HSE06 on r2SCAN+rVV10 geometries predicts that a freestanding ZrO₂ membrane with (011) faces and 8 cation layers, derived from the polar oIII polymorph (Pca2_1) (polar direction c, 3 O → 2 N exchanges at a density of 1 per 38 Å² on each side) (remark: not checked against measurements) has a bulk energy of the parent phase with respect to monoclinic P21/c bulk of 62.7 meV per cation.

LDA on r2SCAN+rVV10 geometries gives a free-standing (001) film of 6 cation layers cut from tetragonal (P42/nmc) HfO2 (indexed on a 3.6 × 3.6 × 5.2 Å cell, with 1 H2O taken up on each face per 25 Å² cell) (remark: not checked against measurements) a bulk energy of the parent phase with respect to monoclinic P21/c bulk of 114.6 meV per cation.